Simulation summary

BF3 adsorbed on fluorinated rutile SnO2(110), with 4.7 terminal F and 4.7 bridging F per nm², coverage 0.78 per nm², intact by r²SCAN+rVV10 -> shortest adsorbate-surface B(ads)···F(surf) contact (non-bonded) 2.24 Å, largest adsorption-induced change in B-F bond length 0.013 Å